Simulation summary

CaMgW2O8 (I-4)
functional: PET-OMAD-S (machine-learned potential)
V/N: 11.8 A^3/atom

Sc2AlN3 (Imm2)
functional: PET-OMat-S (machine-learned potential)
remark: without LO-TO splitting
ω_max(Γ): 630 cm⁻¹